formula & case & functional & remark & partial charge of the attacked tungsten from Bader analysis [e] & Bader charge of the leaving oxygen [e] & Bader charge of the nitrogen from the molecule [e] & net Bader charge on the transferring H [e] \\
\hline
WO$_{3}$ glass & reaction W-O + NH3 → W-NH2 + H-O of one molecule with one W-O bond, at one 1.7 Å bond picked as typical, with the attacked W bonded to 5 O, and the leaving O to 1 W, at the transition state & r2SCAN+rVV10 & a learned potential made the glass; its cells are open ones, with large voids; the attacked bond doesn't fully break & 3.08 & -1.04 & -1.32 & 0.64 \\